First-principles data

Within PET-MAD (a learned potential), the Cu Σ19(116) GB with one C atom in interstitial position 2 and another replacing Cu at the open site is found to have a GB segregation energy E_seg per defect of -1.16 eV, a specific grain-boundary energy of -0.156 J/m^2 and a GB excess volume of 0.591 Å.

a (11-24) grain boundary in Ru with S in hole 1 was studied in PET-MAD (a learned potential), where its GB segregation energy E_seg per defect equals -1.82 eV and its GB excess volume equals 0.565 Å.

Within PET-MAD (a learned potential), Cu Σ3(110) twist GB + S_Cu (large-volume site) is found to have a GB segregation energy E_seg per defect of -0.404 eV and a GB excess volume of 0.856 Å.

Within r2SCAN, a (11-22) grain boundary in ruthenium with interstitial carbon at both site 2 and site 3 is found to have a GB segregation energy E_seg per defect of -0.969 eV, a specific grain-boundary energy of -0.525 J/m^2, a GB excess volume of 0.420 Å and a specific resistance of 0.6116 fΩ m².

a Σ17(410) grain boundary in Cu with O at interstitial sites 1 and 2 was studied in r2SCAN, where its GB segregation energy E_seg per defect equals -1.26 eV, its specific grain-boundary energy equals -0.55 J/m^2 and its GB excess volume equals 0.888 Å.

a Σ3(111) grain boundary in Mo with S at interstitial site 1 was studied in PET-MAD (a learned potential), where its GB segregation energy E_seg per defect equals -1.89 eV and its GB excess volume equals 0.723 Å.

a (31-40) GB in Ru with O inserted in interstice 1 was studied in r2SCAN (VASP, on a learned potential's structure, coarse mesh), where its GB segregation energy E_seg per defect equals -1.88 eV and its specific grain-boundary energy equals 1.21 J/m^2.